According to HSE06 at r2SCAN's lattice, N on O's site next to Ti on Hf's site in monoclinic HfO2 (P21/c) (charge +2, at a 3-fold site of O, C1 symmetry) has a N-O bond distance at the defect site of 1.361 Å.